Calculated properties

The etch step (*N)HfF3 + HCl(g) → *NH + HfClF3(g) (HCl breaking the last Hf-N back bond; once the site has reacted with 2 HF; Hf in place of the reacting Si atom; the site also has a dative bond to *NH2) on β-Si3N4(0001) with 6.0 NH2 and 6.0 NH per nm² (1.50 nm² cell) was studied in transition-state theory on RPBE//r2SCAN+rVV10 (remark: r2SCAN+rVV10 missed its lab check on barriers; a higher saddle may lie on the way), where its lg(r/s⁻¹) per free surface site at 250 °C, starting from the gas at a pressure of 1 Torr equals -9.4, its lg(r/s⁻¹) per free surface site at 600 °C, starting from the gas at a pressure of 1 Torr equals -4.8, its log10 of the unimolecular rate constant in s⁻¹ at 25 °C, adsorbed state to transition state equals -12.8, its log10 of the unimolecular rate constant in s⁻¹ at 250 °C, adsorbed state to transition state equals -1.9 and its log10 of the unimolecular rate constant in s⁻¹ at 600 °C, adsorbed state to transition state equals 4.0.
Within r2SCAN with a full core hole, an O atom (of a hydroxyl; neighbours Ga at 1.93 Å (which has 5 O), In at 2.21 Å (6 O), Ga at 2.34 Å (5 O); H at 0.983 Å; 0.98 Å from the defect) at interstitial H (charge +1; as a hydroxyl; nearest metals Ga at 2.4 Å, In at 2.6 Å, Ga at 2.8 Å, Ga at 2.9 Å and In at 3.0 Å) in amorphous In-Ga-O with In:Ga = 2:1 (remark: such values missed their lab check; a learned potential made the glass) is found to have an O K-edge XAS onset shift vs. the same atom in the defect-free structure of 1.50 eV and an O K-edge XANES centroid shift (same atom, with defect minus without) of 0.83 eV.
The reaction Ge-O-H* + Sn(NMe2)4 → Ge-O-Sn(NMe2)3* + HNMe2 (next cycle's ligand exchange; following O-H* + GeCl4 → O-GeCl3* + HCl and then O-GeCl3* + H2O → O-GeCl2(OH)* + HCl and then O-GeCl2(OH)* + H2O → O-GeCl(OH)2* + HCl and then O-GeCl(OH)2* + H2O → O-Ge(OH)3* + HCl; the grafted Ge is bonded to one O of the surface) on α-cristobalite SiO2(101) with 4.9 single silanols per nm² (1.63 nm² cell) was studied in HSE06-D3(BJ)//r2SCAN+rVV10 (remark: r2SCAN+rVV10 missed its lab check on barriers; a lower path may exist), where its forward barrier from the adsorbed state equals 0.51 eV, its ΔE‡ relative to separated reactants equals -1.07 eV, its E(TS) − E(adsorbed products) equals 0.77 eV and its overall Ea (max. rise from any state to a later state, incl. desorption) equals 0.67 eV.
The reaction CCTBA → CO* + C11H10Co2O5* (dissociative adsorption) on clean Mo(110) (1.12 nm² surface cell) was studied in RPBE//r2SCAN+rVV10 (remark: r2SCAN+rVV10 missed its lab check on barriers; a lower path may exist; the saddle may be that of another motion), where its Ea (relative to the adsorbed state) equals 0.34 eV, its apparent activation energy (TS relative to the separated reactants) equals -1.77 eV and its activation energy for the back reaction equals 0.13 eV.
Within PBEsol ΔSCF on r2SCAN+rVV10 geometries, an O atom (bonded to O, and to 2 Pt of the surface) of intact adsorbed O2 on clean Pt(111) surface (0.94 nm⁻² coverage) is found to have an EB(O 1s) (EF = 0, calibrated to one experimental line) of 531.65 eV.
Within HSE, Zn on Al's site next to interstitial H in α-Al2O3 [R-3c] (charge +1, spin 1/2, about C1 symmetry, nucleus: O with 3 Al at 1.87 to 1.90 Å and 1 Zn at 2.23 Å, 2.63 Å from the atom with the most spin) is found to have a ¹⁷O isotropic hyperfine coupling constant of -6.64 MHz, an anisotropic ¹⁷O hyperfine coupling constant b (A∥ = a + 2b) of -6.53 MHz, an eQV_zz/h at the ¹⁷O nucleus of 2.91 MHz, an EFG asymmetry (Vxx − Vyy)/Vzz of 0.12, a N↑ − N↓ in the atom's Voronoi cell of 0.036 electrons and a site-projected net spin of s character (PAW sphere) of 0.001 electrons.
Within DD-r2SCAN, the Mg_Al–Hf_Al complex in w-aluminium nitride (ground-state configuration in each charge state) (remark: its two charges lie on unlike sites or axes; not checked against measurements) is found to have a (+/0) defect level above the top of the valence band of 0.71 eV, a pressure dependence of the (+1/0) level above EV, d(ET − EV)/dP of -7 meV/GPa and a d(EC − ET)/dp, +1/0 level of 50 meV/GPa.
the activated complex of the gas-phase reaction in which SiH2Cl2 silylates IrCl(CO)3 to yield Ir(SiHCl2)(CO)3 and HCl (singlet channel, step 2 out of 2) was studied in ωB97X-D3(BJ), where its distance between the Ir and Cl atoms whose bond is broken in the reaction equals 2.59 Å, its Mayer bond order of the Ir–Cl bond broken in the reaction equals 0.35, its distance between the H and Si atoms whose bond is broken in the reaction equals 3.74 Å, its Mayer bond order of the H–Si bond broken in the reaction equals 0.00, its Ir–Si separation for the bond created by the reaction equals 2.32 Å and its Mayer bond order of the Ir–Si bond formed in the reaction equals 0.88.
Al on Hf's site next to interstitial Cu in monoclinic HfO2 [P21/c] (charge +1, spin 1/2, about C1 symmetry, nucleus: Hf with 7 O at 2.07 to 2.22 Å and 1 Cu at 2.69 Å, 2.69 Å from the atom with the most spin) was studied in HSE, where its N↑ − N↓ in the atom's Voronoi cell equals -0.005 electrons and its integrated d spin density inside the atomic PAW sphere equals -0.004 electrons.
Within rev-vdW-DF2, the band of the B-H stretch of BH bonded to B and Si (one mode per cell) at the reacting site after the step Si-H* + B2H6 → Si-B2H5* + H2 on H-terminated Si(100)-(2×1) (one H per dimer atom) (cell area 1.2 nm²) (remark: the product may have lower forms) is found to have an average length of the bonds undergoing the stretching vibration of 1.200 Å.
Within HSE06 (relaxed in HSE06), oxygen vacancy in low-density amorphous InGaZnO4 (5.24 g/cm³) (averaged over sites) (remark: a learned potential made the glass; not checked against measurements; the RPA puts such levels lower in energy) is found to have a (2+/0) defect level below the bottom of the conduction band of 0.21 eV and an E_CBM − ε(+2/0), with any energy-lowering hop made in each charge state of 0.11 eV.
Ta(CH3)2Cl2* → Ta(CH3)Cl2* + CH3* on the N-terminated ε-TaN(10-11) surface was studied in harmonic transition-state theory on r2SCAN+rVV10//rev-vdW-DF2 (remark: the same calculation in rev-vdW-DF2 missed its lab check on barriers; an earlier saddle may be higher), where its log10 of the forward rate constant in s⁻¹ at 200 °C equals 10.8, its log10 of the forward rate constant in s⁻¹ at 300 °C equals 11.4, its log10 of the forward rate constant in s⁻¹ at 400 °C equals 11.8 and its log10 of the reverse reaction rate per site in s⁻¹ at unit coverages and 300 °C equals 3.7.
A Mo_i center in zircon-type hafnium(IV) silicate (lowest-energy state along the hop path) was studied in HSE (remark: not checked against measurements), where its relaxation volume for q = +2, EF at the VBM equals 12.4 Å^3 and its relaxation volume in charge state +2 with the Fermi level at the conduction band minimum equals 20.3 Å^3.
Within ωB97M-V/SMD//B3LYP-D4 with 12 explicit outer waters and a learned potential's vibrations, the aqueous conversion of [Bi(NH2OH)2(H2O)6]³⁺ (dodecahedral, singlet, ligand bound by 2 O on N, protonated at amine N ×2) to [Bi(NH2OH)2(H2O)5]³⁺ (capped trigonal prismatic, singlet, ligand bound by 2 O on N, protonated at amine N ×2) (balanced by liquid water; ligand, in any protonation state: hydroxylamine) (remark: not checked against measurements; unsure by about 10 kJ/mol) is found to have a standard Gibbs free energy change at 25 °C of 24.0 kJ mol⁻¹.
A Zn atom (bonded to 4 O; 3.12 Å from the defect) at an O vacancy holding one H (charge +1; as H on metal; the missing O was bonded to 1 Ga and 2 Zn; nearest metals Zn at 1.7 Å, Zn at 1.9 Å, Ga at 2.4 Å, Zn at 2.8 Å and Zn at 2.8 Å) in amorphous Ga-Zn-O with Ga:Zn = 1:5 was studied in r²SCAN (remark: such values missed their lab check; a learned potential made the glass), where its ⁶⁷Zn quadrupolar coupling constant C_Q equals 28.3 MHz and its electric-field-gradient (EFG) asymmetry η equals 0.09.
Within r2SCAN+rVV10, a single Cu adatom on 1.5%-biaxially-tensile-strained graphene is found to have a nearest-neighbour distance to C at the saddle point for the most facile hop of 2.06 Å, an elevation above the unadsorbed surface's outermost atom at the activated state of the easiest hop of 2.10 Å, a Bader charge at the transition state of the lowest-barrier hop of 0.14 e and a Hirshfeld spin moment (absolute value) of the diffusing adatom at the top of the lowest hopping barrier of 0.74 μ_B.